Computed values

HSE06 run on wurtzite GaN (space group P63mc), Mg on Ga's site next to Mn on Ga's site, charge +1, spin 1, about Cs symmetry, nucleus: Ga with 4 N at 1.92 to 2.03 Å, 3.2 Å from the atom with the most spin, mean of 2 alike finished: C_Q(⁶⁹Ga) = 25.0 MHz, quadrupole asymmetry parameter = 0.16, spin-up minus spin-down electron count in the atom's Voronoi cell = 0.008 electrons, atomic s spin population ρ_s (PAW sphere) = 0.003 electrons, PAW-sphere p spin population of the atom = 0.006 electrons
DD-PBE0 on HSE06 geometries run on β-Ga2O3 (space group C2/m), C on O's site next to Ge on Ga's site, charge 0, spin 1/2, on the Ga site with 4 O at a mean 1.84 Å and the O site with 3 Ga at a mean 1.87 Å, about C1 symmetry, nucleus: Ga with 3 O at 1.85 to 1.90 Å and 1 C at 1.89 Å, 1.89 Å from the atom with the most spin finished: C_Q(⁶⁹Ga) = -38.5 MHz, spin-up minus spin-down electron count in the atom's Voronoi cell = 0.009 electrons